DFT results

(11-20) AlAs₂In₃Sb₂ surface (P3m1, no. 156), film thickness 8.8 Å | r2SCAN+D3(BJ)-ATM (remark: doubtful: it includes the strain energy of another functional's geometry) | surface energy 0.4 J/m2